Computed values

| compound | symmetry | functional | result |
|---|---|---|---|
| rhombohedral KRhF6 | R-3 | r2SCAN shifted to the HSE06 gap | long-wavelength refractive index 1.81; electronic dielectric constant 3.27; real part of the complex refractive index at 589 nm 2.87; optical birefringence (λ → ∞) 0.110; birefringence value (Δn) at λ = 589 nm 2.333; lowest photon energy with direct absorption coefficient α_dir ≥ 1 μm⁻¹ 2.09 eV |
| monoclinic Sn3Se2S2 | C2/m | r2SCAN+rVV10 shifted to the HSE06 gap | long-wavelength refractive index 2.95; electronic dielectric constant 8.70; real part of the complex refractive index at 589 nm 3.42; optical birefringence (λ → ∞) 0.089; birefringence value (Δn) at λ = 589 nm 0.154; lowest photon energy with direct absorption coefficient α_dir ≥ 1 μm⁻¹ 1.55 eV |
| C12H28N4O2P2 | P-1 | r2SCAN+rVV10 shifted to the HSE06 gap | long-wavelength refractive index 1.64; electronic dielectric constant 2.68; real part of the complex refractive index at 589 nm 1.66; optical birefringence (λ → ∞) 0.130; birefringence value (Δn) at λ = 589 nm 0.156; Abbe number 35 |
| La3AgSiS7 | P63 | r2SCAN shifted to the HSE06 gap | long-wavelength refractive index 2.52; electronic dielectric constant 6.35; real part of the complex refractive index at 589 nm 2.67; optical birefringence (λ → ∞) 0.031; birefringence value (Δn) at λ = 589 nm 0.039; Abbe number 13 |